Calculated properties

| compound | space group | functional | result |
|---|---|---|---|
| gallium aluminum oxide (GaAl3O6) | R-3 | r2SCAN meta-GGA | occupation n_2p per O atom 5.1; normalized first moment of the occupied O 2p projected density of states about the VBM -2.45 eV |
| barium cerium protactinium phosphide (Ba2CePaP4) | P2/m | r²SCAN+rVV10 | occupation n_5f per Pa atom 1.5; mean energy of the filled protactinium 5f states measured from the Fermi level -1.57 eV; occupation n_3p per P atom 4.1; mean energy of the filled phosphorus 3p states measured from the Fermi level -2.09 eV |
| potassium cerium silver selenide (KCeAgSe3) | P21/m | r²SCAN+rVV10 shifted to the HSE06 gap | computed blueshift of the absorption onset from the bandgap 0.07 eV; threshold energy for direct absorption of 10 per micrometer 1.91 eV; optical absorption coefficient for vertical transitions at a wavelength of 589 nm 11 per μm; ideal solar conversion efficiency of a 0.5 micron thick PV cell without phonon-assisted absorption 29.0 % |
| CeCsSTe | P-6m2 | r²SCAN+rVV10 | net spin moment 0.0 Bohr magnetons per atom |
| intermetallic Y5Ru4Ga | P4/mmm | r2SCAN meta-GGA | real part of the relative permittivity at 633 nm -1.6; imaginary relative permittivity (2nk) at 633 nm 12 |
| intermetallic VCrMn2 | P4/mmm | r2SCAN meta-GGA | real part of the relative permittivity at 633 nm 9.0; imaginary relative permittivity (2nk) at 633 nm 17 |
| intermetallic Ti3NbSn2 | Cmmm | r2SCAN meta-GGA | elastic constant C44 70.9 GPa; elastic constant C55 87.4 GPa; elastic constant C66 54.1 GPa |
| Li2ZnSi | P63/mmc | r2SCAN meta-GGA | volume-normalised absorption cross-section of a small spherical particle in water over 400–700 nm 5.0 μm²/μm³; volume-normalised absorption cross-section of a small spherical particle in water over 700–1350 nm 1.8 μm²/μm³ |
| LaSc4 | I4/m | r2SCAN meta-GGA | ⟨V_Bader⟩(La) 34.0 Å^3; ⟨V_Bader⟩(Sc) 23.9 Å^3 |
| GeNi6Sb | P4/mmm | r2SCAN meta-GGA | real part of the relative permittivity at 633 nm -13; imaginary relative permittivity (2nk) at 633 nm 24 |
| intermetallic In3GaBi | P21/m | r²SCAN+rVV10 | ⟨V_Bader⟩(In) 26.1 Å^3; ⟨V_Bader⟩(Ga) 20.7 Å^3; ⟨V_Bader⟩(Bi) 33.6 Å^3 |
| intermetallic VCo2Pt | P4/mmm | r2SCAN meta-GGA | computed E_g (with SOC) 0.00 eV |
| barium yttrium silver sulfide (BaYAgS3) | C2/m | r²SCAN+rVV10 | elastic constant C44 41.1 GPa; elastic constant C55 24.0 GPa; elastic constant C66 28.7 GPa; elastic constant C15 3.1 GPa; elastic constant C25 -1.9 GPa; elastic constant C35 -3.0 GPa |
| C2H5NO | R3c | r²SCAN+rVV10 | E_f -0.5 eV per atom |
| yttrium bismuth manganese oxide (YBi2MnO6) | P1 | r²SCAN+U | ∂E_g/∂p -59.5 meV/GPa; computed hydrostatic deformation potential of the gap (dE_g/dlnV) 3.69 eV; computed derivative of the smallest direct gap with respect to ln V 3.31 eV; logarithmic derivative of the magnetic moment with respect to volume 0.10; hydrostatic bulk modulus 61.9 GPa |
| calcium nickel ruthenium oxide (CaNiRuO6) | C2 | r²SCAN+U | mean atomic volume 12 Å3/atom |
| lithium thorium rhodium germanide (LiThRhGe2) | I-4m2 | r2SCAN meta-GGA | nearest-neighbour Li–Ge distance 2.49 angstrom; nearest-neighbour Rh–Ge distance 2.49 angstrom; nearest-neighbour Th–Ge distance 3.22 angstrom |
| intermetallic Sr2Pd5Au5 | Pmmm | r2SCAN meta-GGA | ⟨V_Bader⟩(Sr) 18.4 Å^3; ⟨V_Bader⟩(Pd) 19.5 Å^3; ⟨V_Bader⟩(Au) 21.0 Å^3 |
| BiN2STi4 | P-6m2 | r2SCAN meta-GGA | interband part of Im ε(ω) at a photon energy of 3 eV 9.0; interband part of Im ε(ω) at a photon energy of 5 eV 10 |
| intermetallic In16Sn12Bi | Cm | r2SCAN meta-GGA | DOS at E_F with SOC 0.42 per eV per atom |
| intermetallic Ba2Ag5Ga3 | P-4m2 | r2SCAN meta-GGA | Ba 5d projected DOS at the Fermi level (states/eV per Ba atom) 0.49; Ag 4d projected DOS at the Fermi level (states/eV per Ag atom) 0.044; Ga 4s projected DOS at the Fermi level (states/eV per Ga atom) 0.053; Ga 4p projected DOS at the Fermi level (states/eV per Ga atom) 0.46 |
| Ca9Sn3O2 | P-3m1 | r2SCAN meta-GGA | interstitial electron count per f.u. 0.98 |
| actinium rhodium lead oxide (AcRhPbO) | P4/nmm | r2SCAN meta-GGA | DOS at E_F with SOC 0.16 per eV per atom |
| Pd3Au2B | Immm | r2SCAN meta-GGA | interband part of Im ε(ω) at a photon energy of 3 eV 11; interband part of Im ε(ω) at a photon energy of 5 eV 5.4 |
| iron titanium silicide (Fe2TiSi) | P4/mmm | r2SCAN meta-GGA | V_zz at the Si nucleus 2.80 ×10²¹ V/m²; electric field gradient asymmetry η at the silicon nucleus 0.00 |
| cesium lithium cadmium chloride (CsLi2Cd2Cl7) | I4/mmm | r²SCAN+rVV10 | modulus of the lithium nuclear quadrupole coupling e²Qq/h 0.038 MHz; highest pure quadrupole resonance frequency of lithium 0.019 MHz; V_zz at the Cd nucleus -2.69 ×10²¹ V/m²; electric field gradient asymmetry η at the cadmium nucleus 0.00 |
| Zr2I3Br3 | P-62m | r²SCAN+rVV10 shifted to the HSE06 gap | refractive index in the long-wavelength limit 2.74; optical dielectric constant 7.49; static electronic birefringence 1.484; birefringence value (Δn) at λ = 589 nm 1.226; threshold energy for direct absorption of 1 per micrometer 1.30 eV; computed blueshift of the absorption onset from the bandgap 0.45 eV |
| intermetallic BaMgIn | Imm2 | r2SCAN meta-GGA | computed VBM–CBM gap 0.0 eV |
| intermetallic Mg8Ir2In | C2/m | r2SCAN meta-GGA | average Bader charge of Mg 1.42 e; average Bader charge of Ir -4.38 e; average Bader charge of In -2.58 e |
| titanium manganese carbide (TiMnC) | P-62m | r2SCAN meta-GGA | net spin moment 0.0 Bohr magnetons per atom |
| CaCuPdF6 | P42nm | r²SCAN+U | net spin moment 0.0 Bohr magnetons per atom |
| barium cobalt arsenide (BaCo6As4) | I4/mmm | r2SCAN meta-GGA | K_0 121 GPa |